DFT results

Calculations on Cr substituting for Fe in Heusler FeCo2Ge [Fm-3m] (1 in 8) with r2SCAN+rVV10 (remark: doubtful: it includes the strain energy of another functional's geometry) yield a substitution energy of 0.16 eV.
With r2SCAN meta-GGA, we obtain for Al substituting for Pb (site 2 of 3) in Pb3Sn2HgTe6 [Pm] (1 in 6) a substitution energy of 0.45 eV.
Calculations on the (110) surface plane of AuNbRh [I4mm] (11.9 Å slab) with HSE06 hybrid DFT yield a work function of 4.92 eV.
Calculations on the (110) surface plane of HRu [Fm-3m] (9.8 Å slab) with BLYP (remark: doubtful: it includes the strain energy of another functional's geometry) yield a surface energy of 1.46 J/m2.
With HSE06 hybrid DFT, we obtain for AlGa3Ni8Sc2Ti2 [Cm] (remark: doubtful: it includes the strain energy of another functional's geometry) an energy of mixing from ScTiNi4Al2 and ScTiNi4Ga2 in the P-6m2 structure of -0.779 meV/atom.
With MS-B86bl, we obtain for the (100) surface plane of Al2Ir2La [P4/nmm] (6.4 Å slab) a work function of 3.88 eV.
Calculations on the (001) surface plane of Hf4NO [P21/c] (14.0 Å slab) with HISS yield a work function of 3.87 eV.
Calculations on a neutral copper vacancy (site 1 of 3) in Cu2O3 [Cmmm] (30-atom supercell) with HSEsol yield a net spin moment of the cell of 11 μB and a largest spin moment on one atom of 1.024 μB.
Calculations on a neutral oxygen interstitial in C2LaLiO6 [C2/c] (40-atom supercell) with PBEsol+D3(BJ) yield a calculated widest gap near the Fermi level of 4.104 eV and a calculated gap between filled and empty levels of 4.104 eV.
Calculations on a neutral tantalum-on-zinc antisite defect (next to 12 Zn) in TaZn7 [Fm-3m] (32-atom supercell) with r2SCAN meta-GGA yield a density of states within about 0.4 eV of the Fermi level of 0.267 states/eV per atom.
With HSE06+D3(BJ), we obtain for a two-dimensional structure of Ac2Br2Si [P-3m1] (layer count 3) a calculated band gap of 0.90 eV.
Calculations on Pb4CdTe2S3 [Immm] with DFT (PBEsol) (remark: doubtful: the cell and its end members may not have kept one structure) yield an energy of mixing from Pb4CdTe5 and Pb4CdS5 in the Immm structure of 38.24 meV/atom.
Calculations on PtSi2Ti2 [P4/mbm] with r2SCAN+SOC (remark: doubtful: it includes the strain energy of another functional's geometry) yield a formation energy of -0.94 eV/atom.
With SOGGA, we obtain for a neutral lanthanum vacancy in LaNRhSi [P4/nmm] (32-atom supercell) a density of states within about 0.4 eV of the Fermi level of 0.340 states/eV per atom.
With r2SCAN meta-GGA, we obtain for F6LiSrZn [P312] a volume of 13.3 Å³/atom.
Calculations on MoWCo4Ni2 [Cmmm] with DFT-LDA yield a calculated band gap of 0.00 eV.